We ran rVV10 on MnTi2Se6 (C2/m) and found that its theoretical E_gap is 0.00 eV.